First-principles data

Al4 Ga1 Pt1 (P4/mmm, No. 123) | DFT (r2SCAN) | DOS near EF (about ±0.2 eV): 0.257 states/eV per atom
As1 Li1 Mg1 Pt1 (F-43m, No. 216) | hybrid DFT (HSE06) | DOS near EF (about ±0.2 eV): 0.101 states/eV per atom
C40 NbSi2 | DFT (LDA) | DOS near EF (about ±0.2 eV): 0.381 states/eV per atom
SrPd5 (F-43m) | PBEsol+U+SOC | DOS near EF (about ±0.2 eV): 0.746 states/eV per atom